Simulation summary

| formula | symmetry | case | functional | result |
|---|---|---|---|---|
| trigonal HfSSe | P3m1 | +4.5% strain applied along the [0001] axis | PET-OMat-S+D3(BJ) (machine-learned potential) | strain-induced change in total energy 4.651 meV/atom; longitudinal stress in uniaxial tension (+) or compression (−) 1.315 GPa |
| monoclinic Bi₄AsO₄Br | C2/m | -3% uniaxial deformation along [100], cell otherwise fixed | GGA-PBE | strain-induced change in total energy 6.260 meV/atom; longitudinal stress in uniaxial tension (+) or compression (−) -3.305 GPa |
| BN | F-43m | -1.6% biaxial strain in the (001) plane | GGA-PBE | strain-induced change in total energy 8.725 meV/atom; mean in-plane stress σ∥ (positive = tensile) -14.85 GPa |
| monoclinic NiP2 | C2/c | -1.6% biaxial strain in the (100) plane | DFT-LDA | strain-induced change in total energy 10.67 meV/atom; mean in-plane stress σ∥ (positive = tensile) -7.831 GPa |